Calculations on strontium gold arsenide (SrAuAs) [I4_1md, No. 109] with GGA-PBEsol yield a V/N of 24 Å³/atom.
With EAM (force field), we obtain for Fe5PtPdNi3 [Amm2] a V/N of 12 Å³/atom.
Calculations on yttrium palladium silicide (Y2Pd2Si) [C2/m, No. 12] with GGA-PBEsol yield a V/N of 20 Å³/atom.
With GGA-PBEsol, we obtain for Cd2ZnSe2Te [Cm] a V/N of 28 Å³/atom.
With PET-MAD-S 1.6 (machine-learned potential), we obtain for rubidium silver fluoride (RbAgF2) [R-3m, No. 166] a V/N of 25 Å³/atom.
With SOGGA, we obtain for Cu3PS2Se2 [Fmm2, No. 42] a V/N of 18 Å³/atom.
With r²SCAN, we obtain for barium strontium gold oxide (BaSr2Au3O6) [C2/m, No. 12] a V/N of 21 Å³/atom.
Calculations on LaRuSbO6 [P312] with r²SCAN yield a V/N of 14 Å³/atom.
With r²SCAN, we obtain for Tl2PdBr2Cl4 [I4/mmm, No. 139] a V/N of 28 Å³/atom.
Calculations on PdGeBi [C2/m, No. 12] with MACE-MPA-0 (machine-learned potential) yield a V/N of 23 Å³/atom.
With HISS, we obtain for hafnium vanadium tin oxide (HfVSn2O8) [Immm, No. 71] a V/N of 11 Å³/atom.
With r²SCAN, we obtain for Cd2Cs2OSe2 [C2/m, No. 12] a V/N of 30 Å³/atom.